Calculated properties

compound	space group	case	method	mean density of states in a window of roughly ±0.2 eV centred on EF [states/eV per atom]
Sc2CoRh3Sn2	Fmmm	[100] axis strained by +3%, remaining dimensions unchanged	HSE12s	0.379